GGA-PBEsol gives Fe3Sn(110) surface [Fm-3m, #225] (slab thickness = 8.4 Å) a magnetic moment of 1.76 μB per atom. GGA-PBE gives CoFe(010) surface [Cmme, #67] (slab thickness = 8.1 Å) a magnetic moment of 2.21 μB per atom. Experiment gives Ni (Fm-3m) a saturation moment per atom of 0.6 μB (bulk value). WC predicts that Ni [Fm-3m] has a magnetic moment of 0.61 μB per atom. GGA-PBEsol predicts that VAlO3 [R-3] has a magnetic moment of 0.40 μB per atom.